Computed values

## a-Ga-Zn-O (cation ratio Ga:Zn = 1:2), O atom (bonded to 1 Ga and 2 Zn at 1.88 to 1.89 Å), pristine, quenched model 6
HSE06 on r²SCAN geometries results
remark: such values missed their lab check; a learned potential made the glass; the sign means little, as η is near 1
quadrupole coupling C_Q of ¹⁷O: 3.81 MHz

## amorphous InGaZnO_x (In/Ga/Zn molar ratio 10/1/1), O atom (bonded to 3 In and 1 Zn; 2.43 Å from the defect) at interstitial H (charge -1; as a hydroxyl; nearest metals In at 2.3 Å, Zn at 2.4 Å, In at 2.5 Å, In at 2.7 Å and In at 2.9 Å)
r²SCAN results
remark: such values missed their lab check; a learned potential made the glass; it may ionize in a larger cell; metals trap two of the electrons, and in HSE06 such forms are almost never as stable as charge +1; includes a lasting rearrangement of the glass
quadrupole coupling C_Q of ¹⁷O: 2.89 MHz
field-gradient asymmetry η: 0.39